LaBiMgSiO6 (space group No. 4), wavelength: 589 / HSE06 with independent particles, at 589 nm / refractive index at 589 nm, if that lies below the direct gap, on HSE06's bands: 2.14 / birefringence at 589 nm, if that lies below the direct gap, on HSE06's bands: 0.033
Be2Ge5N8 (space group P21/m), wavelength: 589 / HSE06 with independent particles, at 589 nm / refractive index at 589 nm, if that lies below the direct gap, on HSE06's bands: 2.16 / birefringence at 589 nm, if that lies below the direct gap, on HSE06's bands: 0.055